tetragonal Ca2 Co4 Ge3 P1 (space group P4mm), neutral antisite germanium on the phosphorus sublattice, 40-atom cell | DFT (PBEsol) | density of states within about 0.4 eV of the Fermi level 0.593 states/eV per atom | net spin moment of the cell 0.000 μB | largest spin moment on one atom 0.000 μB
Y3Sb2S (space group P-3m1), Sn substituting for Sb, 1 in 8 | AM05 | density of states within about 0.4 eV of the Fermi level 0.302 states/eV per atom
orthorhombic Ca1 Cu1 O2 (space group Cmmm), neutral vacancy on the copper sublattice (10-fold site), 32-atom cell | DFT (PBEsol) | density of states within about 0.4 eV of the Fermi level 0.294 states/eV per atom
tetragonal Cu1 Rh1 (space group P4/nmm) | DFT (r2SCAN) | density of states within about 0.4 eV of the Fermi level 0.954 states/eV per atom
tetragonal Ca1 Cu2 O4 Sb2 Se2 (space group I4/mmm), neutral selenium interstitial, 44-atom cell | HSE06+D3(BJ) | density of states within about 0.4 eV of the Fermi level 0.207 states/eV per atom
rhombohedral Se8 V1 Zr3 (space group R-3m) | vdW-DF | density of states within about 0.4 eV of the Fermi level 0.400 states/eV per atom | spin polarisation near the Fermi level 70.39 % | largest spin moment on one atom 1.501 μB
monoclinic C2 Cr3 Mo2 (space group C2/m) | DFT-LDA | density of states within about 0.4 eV of the Fermi level 0.715 states/eV per atom
hexagonal As1 C2 Hf4 Te1 (space group P-6m2), carbon-site phosphorus, 1 in 8 | DFT (PBEsol) | density of states within about 0.4 eV of the Fermi level 0.286 states/eV per atom
hexagonal Au3 Ba1 Ga2 (space group P6/mmm) | TM | density of states within about 0.4 eV of the Fermi level 0.451 states/eV per atom
rhombohedral Ba1 Mg1 Pd1 Zn1 (space group R3m), neutral palladium interstitial, 32-atom cell | r²SCAN+SOC | density of states within about 0.4 eV of the Fermi level 0.508 states/eV per atom
1T-TiSe2 (space group P-3m1), Lu substituting for Ti, 25% Lu | rVV10 | density of states within about 0.4 eV of the Fermi level 0.312 states/eV per atom
PdNiGa (space group P4/nmm), Ge substituting for Ga, 1 in 8 | DFT (r2SCAN) | density of states within about 0.4 eV of the Fermi level 0.555 states/eV per atom
PdAuAgCu (space group P4mm) | DFT (r2SCAN) | density of states within about 0.4 eV of the Fermi level 0.305 states/eV per atom
trigonal Co1 Fe1 Ni2 (space group P-3m1), neutral antisite iron on the cobalt sublattice, 36-atom cell | DFT (r2SCAN) | density of states within about 0.4 eV of the Fermi level 0.895 states/eV per atom | spin polarisation near the Fermi level -67.36 % | net spin moment of the cell 55.48 μB | largest spin moment on one atom 3.042 μB
ScTi7As8 (space group Cm) | DFT (PBEsol) | density of states within about 0.4 eV of the Fermi level 0.497 states/eV per atom | energy of mixing from ScAs and TiAs in the P63/mmc structure 9.355 meV/atom
cubic Co1 Ti2 (space group Fd-3m), titanium-site zirconium (6-fold site), 1 in 16 | DFT-LDA | density of states within about 0.4 eV of the Fermi level 1.196 states/eV per atom
tetragonal Co1 Pb1 Sn1 (space group P4/mbm) | hybrid DFT (HSE06) | density of states within about 0.4 eV of the Fermi level 0.426 states/eV per atom
tetragonal Ba2 Ir1 O4 (space group I4/mmm), oxygen-site bromine (next to 1 Ir), 1 in 20 | DFT (PBEsol) | density of states within about 0.4 eV of the Fermi level 0.432 states/eV per atom
orthorhombic Ga3 Zn3 Zr2 (space group Pmmm), neutral vacancy on the gallium sublattice (next to 2 Ga, 6 Zn and 4 Zr), 32-atom cell | HISS | density of states within about 0.4 eV of the Fermi level 0.255 states/eV per atom
monoclinic Hf4 Se10 Ta1 (space group C2/m), neutral copper in an interstitial position, 30-atom cell | rVV10 (remark: doubtful: the cells may differ in a second way, such as a distortion that only some of them made, so their differences needn't come from the stated change) | density of states within about 0.4 eV of the Fermi level 0.269 states/eV per atom
Ta3Re3S11Cl (space group P-1), far pair | rVV10 | density of states within about 0.4 eV of the Fermi level 0.287 states/eV per atom | interaction energy of the pair (negative for attraction) 0.108 eV
La5Ga2Sn (space group I4/mcm), neutral Ga-on-Sn antisite, 32-atom cell | DFT (r2SCAN) | density of states within about 0.4 eV of the Fermi level 0.982 states/eV per atom
Nb6VPt (space group I4/mmm) | hybrid DFT (HSE06) | density of states within about 0.4 eV of the Fermi level 0.684 states/eV per atom
cubic Rh3 Ti1 (space group Pm-3m), rhodium-site yttrium, 1 in 24 | r²SCAN+SOC | density of states within about 0.4 eV of the Fermi level 0.800 states/eV per atom